Calculated properties

AuIF6 (Fm-3m, cubic) by WC (remark: doubtful: it includes the strain energy of another functional's geometry) -> energy relative to the Immm structure 0.010 meV/atom
TiTa2Mo (F-43m) by WC (remark: doubtful: it includes the strain energy of another functional's geometry) -> energy relative to the Immm structure 55.16 meV/atom
Pb2SnS3 (Pmmn, orthorhombic) by DFT-r2SCAN -> energy relative to the Immm structure -6.75 meV/atom